Simulation summary

crystal	space group	case	theory	surface energy [J/m2]
MgRh₂W(110)	P4/mmm	6.1-Å-thick slab	r2SCAN meta-GGA	2.21
Ba₂F₆Mg(100)	I4/mmm	6.0-Å-thick slab	DFT (PBEsol)	0.58